Computed values

Q: What does r²SCAN+rVV10 give for the band of the bend of CH bonded to two C and Ru (mixed with the C-C stretch of CH bonded to two C and Ru; the highest in wavenumber of 4 such; 2 modes per cell) at the reacting site before the step O-H* + O-Ru(C5H5)* → (O)2Ru* + CpH (earlier: RuCp2 binds at O-H and loses Cp as CpH) on amorphous SiO2 with 4.1 OH per nm² (1.5 nm² cell) (remark: not checked against measurements; one small patch, and a learned potential made the glass)?
A: The infrared intensity (per cell, field normal to the surface) is 1.1 km/mol.

Task: estimate the r²SCAN+rVV10//rev-vdW-DF2 result for the step CH3CH2OH* + F* → CH3CH2O* + HF* on Ru(0001) with a preadsorbed F coverage of 11.8 nm⁻² (in-plane cell area 1.02 nm²) (remark: not checked against measurements; an adsorbed state may be short-lived).
Answer: reaction energy (each species adsorbed separately) -0.44 eV

Q: What does r²SCAN+rVV10 give for a shorted capacitor of tetragonal (P4mm) BaTiO3 (001) on SrO-ended SrRuO3(001) and under Pd(001) (17 cation planes thick, ending in TiO2, cubic perovskite SrRuO3 and fcc Pd strained to fit the film, abrupt single-domain model, polarized away from the top interface, at the interface that the polarization points toward) (remark: not checked against measurements)?
A: The distance from the film's outermost cations to the electrode's first plane is 1.87 Å, the buckling of the electrode's first plane is 0.11 Å, the Bader charge of the nearer half of the electrode is 0.55 e/nm², the mean Bader charge of the film's outermost O is -1.32 e and the greatest height of the film's O beyond its outermost cations is -0.09 Å.

Task: estimate the r²SCAN molecular dynamics result for one impact of a neutral 50 eV Ar atom on pristine TiN(100) (perpendicular impact aimed 1.08 Å off the topmost N and 1.12 Å off Ti 0.2 Å under the top, slab held at 0 K, depths counted downward from the highest host atom, negative above it) (remark: one trajectory, not a mean).
Answer: distance from the projectile to its nearest atom (at 0.8 fs) 4.07 Å, distance from the projectile to its nearest atom (at 5 fs) 3.44 Å, distance from the projectile to its nearest atom (at 9.2 fs) 2.84 Å, distance from the projectile to its nearest atom (at 13.4 fs) 2.26 Å, distance from the projectile to its nearest atom (at 17.8 fs) 1.79 Å and distance from the projectile to its nearest atom (at 22.9 fs) 1.51 Å

Task: estimate the PBEsol result for P substituting for Ni at the coincidence interface of Pnma NiSi(010) with Ta-terminated WC-type TaN(0001) (one solute atom per 1.42 nm², matched at 5:19 surface cells, rotated by 7.4°, TaN strained by 3.5% and -3%) (remark: not checked against measurements; an idealized interface, with no sites tried inside the TaN).
Answer: segregation energy from a substitutional site in bulk NiSi (negative if bound) (most stable site) -2.61 eV

Q: What does r²SCAN-D4/SMD//B3LYP-D4 give for the reaction of the SiCN model cluster Si(CH3)2(NH2)-NHSiH3 with HF2⁻ and NH4⁺ in water that breaks the Si–N bond (3 additional explicit water molecules, 1 M preassociated etchant, associative pathway) (remark: this method missed its lab check; the change with temperature is unreliable; probably overstates the barrier, as another protonated group would leave first; ωB97M-V's Si-N barriers are far below those from measured etch rates)?
A: The log10 of the Eyring rate per bond in s⁻¹ (80 °C, 1 mol/L of preassociated etchant) is 7.7.

Task: estimate the r²SCAN+rVV10 result for a gain peak (mostly the Ge-H stretch of GeH bonded to three Ge) in the infrared difference spectrum (after less before, reacting groups only, field normal to the surface, 20 cm-1 line width) of the step AsH3(g) → AsH2* + H* (at the two atoms of one dimer (bare Ge and bare Ge)) on clean Si(001)-2×1, with its top two layers of Ge (2.4 nm² cell) (remark: the product may have lower forms).
Answer: harmonic wavenumber 2071 cm-1

Q: What does TASK on r²SCAN geometries give for GaSb (F-43m) with B replacing 3.12% of the Ga atoms (5.5×10²⁰ cm⁻³) (regular array of uncharged dopant atoms, r2SCAN+rVV10-optimized cell of the undoped host, spin-orbit effects omitted) (remark: not checked against measurements)?
A: The dopant scattering potential for electrons (rms matrix element times cell volume, between states 0.89 Å⁻¹ apart and 0.14 eV from the band edge) is 130 eV Å³.

Task: estimate the optB88-vdW//rev-vdW-DF2 result for atomic F adsorbed on Si-terminated MnP-type RhSi(011) (axes b < a < c) precovered with 10.1 F per nm² (in-plane cell area 1.58 nm²) (remark: the same calculation in rev-vdW-DF2 missed its lab check on clean surfaces; the surface itself rearranges; the layer has a lower arrangement that the search missed; may include a further rebuilding of the surface).
Answer: adsorption energy (negative if bound) -5.08 eV

Task: estimate the r²SCAN ΔSCF on r²SCAN+rVV10 geometries result for a surface Ru atom (bonded to H, 6 Al and 4 Ru, and to C and Ru of the adsorbate; 0.2 Å above the adsorbate-free surface's top heavy atom) beside intact adsorbed (2,4-dimethylpentadienyl)(ethylcyclopentadienyl)ruthenium on bare RuAl(110) (coverage 1.00 per nm²) (remark: its lab check passed, but had no case like this; partly dissociated, with a bond stretched by over 18%).
Answer: core-level Ru 3d5/2 binding-energy shift (relative to the substrate's own line) 0.47 eV, initial-state part of the Ru 3d5/2 shift (relative to the substrate's own line) 0.51 eV and final-state (screening) part of the Ru 3d5/2 shift (relative to the substrate's own line) -0.04 eV

Q: What does r²SCAN+rVV10 give for the reaction O-H* + SiMe(NMe2)3 → O-SiMe(NMe2)2* + HNMe2 (first ligand exchange) on α-Al2O3(0001) bearing 15.3 bridging OH per nm² (hydroxylated) (in-plane supercell area of 1.37 nm²) (remark: so low a frequency is only rough)?
A: The lower bound on the transition state's imaginary frequency is 51 cm-1.

Task: estimate the LAK on r²SCAN geometries result for a Zn atom (bonded to 6 O; to 5 O without the defect; 2.80 Å from the defect) at interstitial H (charge -1; as a hydroxyl; nearest metals Zn at 2.4 Å, Zn at 2.5 Å, Ga at 2.6 Å, Ga at 2.7 Å and Zn at 2.7 Å) in amorphous Ga-Zn oxide (Ga:Zn = 1:1) (remark: such values missed their lab check; a learned potential made the glass; metals trap two of the electrons; includes a lasting rearrangement of the glass).
Answer: quadrupole coupling C_Q of ⁶⁷Zn -27.2 MHz